According to transition-state theory on ωB97M-V//r2SCAN+rVV10, the reaction Ru(C6H6)(chd·H)* + H2 → Ru(chd·H)(H2)* + C6H6 (with further changes of bonds) on methylated amorphous SiO2 (a model of SiOCH), with 2.8 Si-CH3 and 1.4 OH per nm², carrying the product of O-H* + Ru(C6H6)(chd) → O-Ru(C6H6)(chd·H)* (surface cell area 1.45 nm², p = 10 Pa) (remark: not checked against measurements; a lower path may exist; one patch of a glass that a learned potential made; other bonds change too; the slab may have a lower form) has a log10 of the reverse rate constant in s⁻¹ (250 °C) of 9.4. According to HSE06 on r2SCAN geometries, a Ga atom (neighbours O at 1.83, 1.86 and 1.90 Å; nearest metal Zn at 2.94 Å; 1.75 Å from the defect) with the most spin in its sphere at an O vacancy (charge +1; the missing O was bonded to 1 Ga and 3 Zn; nearest metals Ga at 1.7 Å, Zn at 1.8 Å, Zn at 2.6 Å, Zn at 2.6 Å and Zn at 3.5 Å) in amorphous gallium zinc oxide with an atomic Ga:Zn ratio of 1:2 (remark: a learned potential made the glass; this form is never the stable one in HSE06) has a net s spin on the atom (in its PAW sphere) of 0.096 electrons, a net p spin on the atom (in its PAW sphere) of 0.107 electrons and a net d spin on the atom (in its PAW sphere) of 0.011 electrons. According to HSE06 + Boltzmann transport with a constant mean free path, orthorhombic La<sub>3</sub>Pd<sub>4</sub>Ge<sub>4</sub> in Immm (r²SCAN geometry, a < b < c setting) (remark: not checked against measurements) has a transverse orbital magnetoresistance Δρ/ρ (averaged over three axes, with field times mean free path at 100 T nm) of 3.0 %, a transverse orbital magnetoresistance Δρ/ρ (averaged over three axes, with field times mean free path at 1000 T nm) of 73 %, a longitudinal orbital magnetoresistance Δρ/ρ (averaged over three axes, with field times mean free path at 100 T nm) of 1.1 % and a longitudinal orbital magnetoresistance Δρ/ρ (averaged over three axes, with field times mean free path at 1000 T nm) of 16 %. At the RPBE//rev-vdW-DF2 level, HCO adsorbed on Rh(111) with an Cl precoverage of 6.0 nm⁻² (periodic surface cell of 1.01 square nanometres) (remark: the same calculation in rev-vdW-DF2 missed its lab check on clean surfaces) shows a formation energy (against CH4(g), H2O(g) and H2(g)) of 2.29 eV. At the r2SCAN meta-GGA level, a Ga atom (bonded to 4 O; 3.31 Å from the defect) at an O vacancy holding one H (charge +1; as H on metal; the missing O was bonded to 3 In and 1 Ga; nearest metals In at 2.2 Å, In at 2.3 Å, Zn at 2.8 Å, In at 2.8 Å and Ga at 3.3 Å) in amorphous indium gallium zinc oxide with an atomic ratio of In:Ga:Zn = 4:1:1 (remark: such values missed their lab check; a learned potential made the glass; the sign means little, as η is near 1) shows a quadrupole coupling C_Q of ⁷¹Ga of 18.0 MHz and a field-gradient asymmetry η of 0.92. According to GGA-PBEsol, the rutile modification of TiO<sub>2</sub> ((100) film clamped to the lattice of RuO2, space group Pnn2, the ideal rutile cell's axes, single domain at 0 K and fixed strain) (remark: the same calculation in r2SCAN+rVV10 missed its lab check; the cell is polar, so this may be a frozen ferroelectric's response; undoped rutile TiO2 comes out much too soft) has a permittivity between fields of ±1 MV/cm (normal to the film) of 105, a polarization induced by 1 MV/cm (normal to the film) of 9.22 μC/cm² and an energy density stored at 1 MV/cm (normal to the film) of 4.65 J/cm³. According to optB86b-vdW on r2SCAN geometries, dissolved Al in TaN in P-6m2 (rich limits set by the pure elements or spontaneous vacancies, ignoring other compounds) (remark: the same calculation in r2SCAN missed its lab check; may not be converged with the cell's size; this route is in doubt) has an equilibrium activation energy of diffusion by N vacancies, from its most stable site (Ta-rich) of 9.75 eV and an equilibrium activation energy of diffusion by N vacancies, from its most stable site (N-rich) of 17.76 eV. According to rev-vdW-DF2, a cluster of 6 Co atoms on the clean β-Si<sub>3</sub>N<sub>4</sub>(0001) surface (most stable structure located, not reacted with the substrate) (remark: the same calculation in r2SCAN+rVV10 missed its lab check; an atom lies within the surface; the surface is metastable, as it has a lower form) has an energy to detach one atom as an isolated adatom of 0.20 eV. At the scalar-relativistic CCSD(T) level, the isolated neutral Si–Pb diatomic system (spin treatment: unrestricted, state: lowest found) (remark: unlike r2SCAN's) shows a net number of unpaired spins (2 Å apart) of 0.00. At the r2SCAN+rVV10 level, scandium-doped GaN, rocksalt phase, doping level 29.2% of cation sites (zero pressure, one Ga<sub>34</sub>Sc<sub>14</sub>N<sub>48</sub> SQS) shows a mean Bader charge of Ga of 1.71 e, a mean Bader charge of Sc of 1.92 e and a mean Bader charge of N of -1.77 e. According to PBE0-D3(BJ)//ωB97X-D3(BJ), gaseous IrF4⁺ (triplet, cation of: iridium tetrafluoride) (remark: a ground state's spin is unsure) has an electronic energy of the quintet relative to the triplet of 0.09 eV and an electronic energy of the singlet relative to the triplet of 0.34 eV. According to r2SCAN+rVV10, an F atom (bonded to C, and to Hf of the surface; one of 2 alike) of intact adsorbed octafluorocyclobutane on bare, unpassivated (-111) surface of the monoclinic polymorph of HfO<sub>2</sub> (adsorption density 0.76 nm⁻²) has a bond length F-C of 1.35 Å, a bond length F-Hf (to the surface) of 2.66 Å and a height above the adsorbate-free surface's top heavy atom of 1.6 Å.